Computed values

According to HSE06 on r2SCAN geometries, interstitial As at the perfect screw dislocation in Si (space group Fd-3m) (Burgers vector 1/2⟨110⟩, line along ⟨110⟩, core structure: glide set, reconstructed with a double period, one defect per 15.4 Å of line) (remark: the same calculation in r2SCAN missed its lab check) has a binding energy to the dislocation (positive if they attract, Fermi level 0.22 eV above the valence band) of 2.62 eV and a binding energy to the dislocation (positive if they attract, Fermi level 0.95 eV above the valence band) of 3.60 eV.